First-principles data

Task: estimate the HSE06 hybrid DFT result for W3VC2Si2 (P3m1).
Answer: electronic density of states near the Fermi level (within about 0.2 eV) 0.408 states/eV per atom

Task: estimate the GGA-PBEsol result for Sr2As2O2Te2Se (C2/m).
Answer: B_0 42 GPa

Task: estimate the r2SCAN meta-GGA result for diamond (C) (under biaxial strain of -2.4% in the (110) plane) (remark: without LO-TO splitting).
Answer: highest Γ-point phonon frequency 1415 cm⁻¹
When unstrained C (diamond, Fd-3m) is measured, the highest zone-centre phonon is 1332 cm⁻¹ (single crystal, T2g, Raman).

Q: What does r2SCAN meta-GGA give for orthorhombic As1 Cu4 P3 Ra2 (Amm2)?
A: The electronic density of states near the Fermi level (within about 0.2 eV) is 0.532 states/eV per atom.

Q: What does GGA-PBEsol give for orthorhombic As1 In3 P2 (Pmn21)?
A: The B_0 is 63 GPa.

Task: estimate the r2SCAN meta-GGA result for Sr3Ga3Ge2SbO14 (P321) (+1.5% biaxial strain in the (0001) plane).
Answer: volume per atom 13.8 Å^3/atom

Task: estimate the r2SCAN meta-GGA result for orthorhombic As2 Cs1 Mg3 P1 Zn1 (Pmm2).
Answer: lattice constant a 4.279 Å, unit-cell parameter b 4.432 Å, length of lattice vector c 10.69 Å, crystallographic density D_x 3.704 g/cm^3 and average nearest-neighbor distance ⟨d_NN⟩ 2.733 Å

Task: estimate the PET-MAD-S 1.6 (machine-learned potential) result for Ta2N (P-31m).
Answer: volume per atom 13.3 Å^3/atom